Computed values

Crystal, Symmetry, Method, Mean Bader basin volume (Pu) [Å³], Mean Bader basin volume (Mg) [Å³], Mean Bader basin volume (Ru) [Å³], Mean Bader basin volume (Rh) [Å³]
PuMgRuRh, F-43m, r2SCAN, 18.7, 5.5, 22.5, 22.2